Formula, Symmetry, Case, Theory, Remark, Result
gas-phase dissociative electron attachment e⁻ + Hf(NMe2)2(OiPr) → Hf(NMe2)2 + OiPr⁻, -, -, PBE0-D3(BJ)//ωB97X-D3(BJ), not checked against measurements, minimum energy thermochemically required for the reaction at 0 K 3.38 eV
the gas-phase ion-pair formation e⁻ + InCl2(OCH2CF3) → InCl(OCH2CF3)⁺ + Cl⁻ + e⁻, -, -, B2GP-PLYP-D3(BJ)//ωB97X-D3(BJ), not checked against measurements, minimum energy thermochemically required for the reaction at 0 K 7.89 eV
"HCl-covered GaN(10-10) (9.1 HCl/nm², initially bare)", -, "reaction HCl(g) → HCl(surface, split or whole), 0.99 nm² supercell", r²SCAN+rVV10, "not checked against measurements; a rebuilt layer, which a real surface needn't reach", ΔEr averaged over coverage from 0 to this value -2.22 eV; ΔEr averaged over the coverage interval starting at 6.1 nm⁻² and ending at this coverage -0.63 eV
bare (-111) surface of the monoclinic polymorph of HfO2, -, "ordered monolayer of the sulfonic acid C12H26O3S (R-SO3H → RSO3* + H*, R = dodecyl, H* on a surface anion), coverage 2.29 molecules nm⁻², 1 per surface cell", BEEF-vdW on rev-vdW-DF2 geometries, this kind of calculation missed its lab check; such changes were mostly too negative, coating-induced work function change Δφ from the vacuum level shift under flat-band conditions -1.23 eV
the aqueous cleavage of the Si-O bond of SiF3-OSi(OH)2F (a cluster model of SiO2) by OH⁻, -, "3 further explicit waters, etchant at 1 mol/L, associative path", ωB97M-V/C-PCM//B3LYP-D4, this method missed its lab check, maximum Gibbs energy rise from the reactants or any minimum to a later transition state at 25 °C 79.0 kJ mol⁻¹; log10 of the reaction rate per bond in 1/s from the Eyring equation at 25 °C with 1 M etchant -1.0
gas-phase dissociation Mo(EtCp)H2 → MoH2 + EtCp, -, -, ωB97M-V//ωB97X-D3(BJ), not checked against measurements, energy required to break the bond at T = 0 K 3.50 eV
amorphous Si3N4 with surface densities of 4.3 NH2 and 4.3 NH per nm², -, "reaction imidazole → N2C3H3* + H* (by N-H scission, opening one of the surface's Si-N bonds), surface cell area 1.16 nm²", HSE06-D3(BJ)//r²SCAN+rVV10, not checked against measurements; its edge-sharing tetrahedra may be unusually reactive; one patch of a glass that a learned potential made; the slab has a lower form, "energy change from isolated reactants to adsorbed products, surface annealed -0.77 eV"
isolated system of one neutral chlorine atom and one neutral hafnium atom, -, lowest-energy spin-unrestricted solution found, scalar-relativistic r²SCAN, -, net number of unpaired spins at a separation of 0.7 Å 1; net number of unpaired spins at a separation of 0.8 Å 1; net number of unpaired spins at a separation of 0.9 Å 1; net number of unpaired spins at a separation of 1 Å 1; net number of unpaired spins at a separation of 1.1 Å 3; net number of unpaired spins at a separation of 1.2 Å 3
gas-phase dissociation AlCl2(SMe)⁺ → AlCl(SMe) + Cl⁺, -, -, ωB97M-V//ωB97X-D3(BJ), not checked against measurements, 0 K dissociation energy 8.74 eV
gaseous IrCp(NCMe), -, name: (acetonitrile)(cyclopentadienyl)iridium, ωB97M-V//ωB97X-D3(BJ), -, Ir 5d contribution to the orbital occupied by the extra electron at the optimized anion geometry 50 %; C 2p contribution to the orbital occupied by the extra electron at the optimized anion geometry 45 %; RMS radius of the excess-electron orbital in the relaxed anion 2.1 Å
gas-phase ion-pair formation e⁻ + SiMe(SiH3) → Si(SiH3)⁺ + CH3⁻ + e⁻, -, -, ωB97M-V//ωB97X-D3(BJ), not checked against measurements, minimum energy thermochemically required for the reaction at 0 K 10.56 eV
Ir_Al at the Σ3 (112)[1-10] STGB in CsCl-type IrAl, -, antisite coverage of 1 atom per 0.88 nm², RPBE, not checked against measurements, "ΔW_sep per antisite atom (Rice-Wang, negative for embrittlement), antisite atom in its lowest-energy site on either fracture surface 0.57 eV"
hydroxylated m-ZrO2(-111) surface (4.5 bridging OH/nm²), -, "tricarbonyl(2,3-dimethylbutadiene)ruthenium adsorbed, surface cell area 1.33 nm²", transition-state theory on r²SCAN+rVV10, not checked against measurements, "activation energy of non-dissociative desorption at 250 °C (Arrhenius) 0.84 eV; log10 of the pre-exponential for desorption of the adsorbed molecule without reaction, in s⁻¹, at 250 °C 18.0; log10 of the molecular desorption rate constant in s⁻¹ at 150 °C 8.0; log10 of the molecular desorption rate constant in s⁻¹ at 250 °C 9.9; log10 of the molecular desorption rate constant in s⁻¹ at 350 °C 11.2; log10 of the molecular desorption rate constant in s⁻¹ at 450 °C 12.1"
otherwise clean Si(001)-2×1 with rebonded SB steps, -, "reaction Br* + H* → HBr(g) (recombinative desorption) at two neighbouring rebonded atoms at a step's foot (Ge-Br and Ge-H), 4.73 nm² cell", HSE06-D3(BJ)//r²SCAN+rVV10, "not checked against measurements; a structure isn't fully relaxed; the steps were kept buckled, though a level form with spins is lower in some methods", ΔE_rxn (separated products) 2.31 eV
otherwise unpassivated AlN(10-10) surface, -, "reaction In(CH3)3(g) + NH2* → NH(In(CH3)2)* + CH4(g) (exchange with a surface group; the two bonds swap partners) at a surface Al atom, N-H at a neighbouring site, 1.23 nm² periodic surface cell", HSE06-D3(BJ)//r²SCAN+rVV10, not checked against measurements; other bonds change too; the reference surface relaxed to a lower form; the surface rearranged as it relaxed, "ΔE_rxn from the separated reactants to the separated products -1.75 eV; energy of reaction from isolated reactants to adsorbed products, before any product desorbs -2.07 eV; product desorption energy 0.33 eV"
non-crystalline In-Zn oxide of metal composition In:Zn = 1:5, -, "O atom (neighbours Zn at 1.84 Å (which has 3 O), Zn at 1.96 Å (4 O), Zn at 1.99 Å (3 O), Zn at 2.03 Å (4 O); 1.88 Å from the defect) at an O vacancy (charge 0; the missing O was bonded to 1 In and 4 Zn; nearest metals Zn at 1.7 Å, Zn at 1.7 Å, In at 2.3 Å, Zn at 2.3 Å and Zn at 2.4 Å)", DFT-r2SCAN, not checked against measurements; a learned potential made the glass; it may ionize in a larger cell; with the core hole its sign may differ, initial-state O 1s core-level binding energy shift relative to the O average in the defect-free film 0.24 eV; change in the atom's initial-state O 1s binding energy on introducing the defect 0.52 eV
the reaction Hf(NH3)Cl4* → Hf(HCl)(NH2)Cl3* on Hf/N-terminated HfN(100), -, -, rev-vdW-DF2, this method missed its lab check; the program warned about an electronic state, activation energy (Ea) relative to the adsorbed reactant state 1.62 eV
amorphous InGaZnO_x (In/Ga/Zn molar ratio 4/1/1), -, "O atom (neighbours In at 2.12 Å (which has 5 O), In at 2.13 Å (5 O), In at 2.23 Å (6 O), In at 2.62 Å (6 O); 3.22 Å from the defect) at an O vacancy (charge +1; the missing O was bonded to 4 In; nearest metals In at 2.2 Å, In at 2.2 Å, In at 2.3 Å, In at 2.7 Å and In at 3.8 Å)", HSE06 on r²SCAN geometries, a learned potential made the glass; it may ionize in a larger cell; this form is never the stable one in HSE06, spin-up minus spin-down s-electron count in the atomic PAW sphere 0.006 electrons; atomic p spin population (PAW sphere) 0.033 electrons
CH3C(C)O* → CH2C(C)O* + H* on Ru(10-15), -, -, optB88-vdW//rev-vdW-DF2, not checked against measurements, energy of reaction with all species adsorbed separately -0.30 eV
H at the Σ9 symmetric tilt grain boundary with [1-10] tilt axis and (221) habit plane in fcc Ir, -, 1 solute atom per 0.89 nm², DFT-r2SCAN, only its sign was checked against measurements, "Rice-Wang change in work of separation per solute atom, solute at its most stable site on either fracture surface (negative if embrittling) -0.82 eV; Δ(2γ_int), solute at its most stable site on either fracture surface -0.15 J/m2"
the reaction CH3CH2CH2CH3* → CH3CH2CH2CH2* + H* on Co(0001), -, -, harmonic transition-state theory on RPBE//rev-vdW-DF2, -, "300 °C reverse rate constant per site at unit coverages, log10(k/s⁻¹) 7.4; log10 of the reactive sticking probability at 300 °C -15.7"
amorphous TiO2 with 4.1×10¹⁴ OH/cm², -, "reaction O-H* + MoO2(acac)2 → O-MoO2(acac)* + Hacac (MoO2(acac)2 = bis(acetylacetonato)dioxomolybdenum), surface cell area 1.46 nm²", r²SCAN+rVV10, this method missed its lab check on barriers; a lower path may exist; one patch of a glass that a learned potential made; the saddle may be that of another motion, apparent activation energy relative to the separated reactants -0.90 eV
reduced-density amorphous InGaZnO4 (ρ = 4.75 g cm⁻³), -, "O atom (bonded to 1 Ga and 2 Zn; 2.88 Å from the defect) at an O vacancy holding two H (charge +2; as one H on metal and a hydroxyl; the missing O was bonded to 2 In and 1 Ga; nearest metals Ga at 1.7 Å, In at 2.0 Å, In at 2.4 Å, Ga at 3.3 Å and Zn at 3.8 Å)", DFT-r2SCAN, "not checked against measurements; a learned potential made the glass; without the cell's charged background, about 0.2 eV higher per unit of positive charge; with the core hole its sign may differ", initial-state O 1s core-level binding energy shift relative to the O average in the defect-free film 0.27 eV; change in the atom's initial-state O 1s binding energy on introducing the defect 0.44 eV
single K atom on freestanding monolayer 1H-MoSe2 with a V_Mo defect, -, -, RPBE on r²SCAN+rVV10 geometries, the same calculation in r2SCAN+rVV10 missed its lab check, "E_bind at the most favourable binding site, free-atom reference, positive when bound 2.30 eV; energy of the transition state for crossing the sheet, with the free atom as zero 0.28 eV; energy at the most stable site relative to an adatom on the pristine sheet -1.44 eV; energy difference between the penetration transition state and an adatom on the pristine sheet, positive if the transition state is higher 1.14 eV"
RhSi, Pnma, off-center N on Rh's site, DFT-r2SCAN, may depend on the cell's size, defect relaxation volume (192-site supercell) -0.9 Å^3; shortest defect–Si distance 1.75 Å; displacement of the N defect atom from its site center 1.21 Å; QTAIM charge of the N defect atom -2.20 e
gas-phase reaction VO(NEtMe)3 → VO(NEtMe)2 + NEtMe, -, -, a collision-limit estimate on ωB97M(2)//PBE0-D3(BJ), not checked against measurements, log10 of the upper limit to the high-pressure-limit rate constant (s⁻¹) at 200 °C -13.2; log10 of the upper limit to the high-pressure-limit rate constant (s⁻¹) at 300 °C -7.2; log10 of the upper limit to the high-pressure-limit rate constant (s⁻¹) at 400 °C -3.0
the aqueous oxidation of the Si-Si bond of SiF-Si across the dimer of a nine-atom cage cut from Si(100) and capped with H (a cluster model of silicon) by H2O2, -, "3 further explicit waters, etchant at 1 mol/L, multistep oxidation", PBE0-D3(BJ)/SMD//B3LYP-D4, "this method missed its lab check; in ωB97M-V/SMD it lies below a neighboring minimum, so is no barrier from that side", "Gibbs energy of activation for TS1 measured from the separated reactants (Si-O formation and H transfer, 25 °C) 61.8 kJ mol⁻¹"
diamond (C), -, Na_i, DD-RSH-CAM, this charge state isn't settled, nearest-neighbor Na-C distance (charge state -1) 1.73 Å
coherently strained In0.5Ga0.5P on GaAs(001), -, P atom (bonded to 3 Ga at 2.39 to 2.40 Å and 1 In at 2.53 Å; 0.7 Å into the In0.5Ga0.5P from the interface) in a stack, PBEsol ΔSCF on HSE06 geometries, atoms' shifts narrowly missed their lab check; one small model of the interface; the alloy is an ordered stand-in, P 2p core-level shift with respect to the mean binding energy in the In0.5Ga0.5P interior 0.08 eV; initial-state contribution to the P 2p core-level shift relative to the mean line inside the In0.5Ga0.5P 0.09 eV; screening contribution to the P 2p binding energy shift relative to the average in the In0.5Ga0.5P interior -0.01 eV
bare (111)-oriented copper surface, -, "ordered monolayer of the carboxylic acid C7H6O2 (R-COOH → RCOO* + ½ H2, R = phenyl), coverage 5.21 molecules nm⁻², 2 per surface cell", rev-vdW-DF2, this kind of calculation missed its lab check, "height of the monolayer's topmost atom above that of the uncoated surface, excluding hydrogen atoms 6.8 Å"
Ga2O3 with an amorphous structure, -, "Ga atom (bonded to 5 O; 2.97 Å from the defect) at an O vacancy (charge 0; the missing O was bonded to 3 Ga; nearest metals Ga at 1.4 Å, Ga at 1.6 Å, Ga at 2.1 Å, Ga at 3.0 Å and Ga at 3.4 Å)", LAK on r²SCAN geometries, such values missed their lab check; a learned potential made the glass, nuclear quadrupole coupling constant C_Q of ⁷¹Ga 15.6 MHz
H2O2 adsorbate on a clean NiAl(110) substrate, -, "coverage 1.08 per nm², reacted: split into 2 × OH (on Al and Ni), 1 O-O bond opened", RPBE, the same calculation in r2SCAN+rVV10 missed its lab check; other products may be lower, reactive adsorption energy relative to the gas-phase molecule (negative = exothermic) -4.24 eV